According to Stillinger-Weber (force field), orthorhombic ordered Cd0.4Zn0.6S0.6Se0.4 [#44] (remark: without LO-TO splitting) has a highest-frequency Γ mode without LO–TO splitting of 443 cm⁻¹.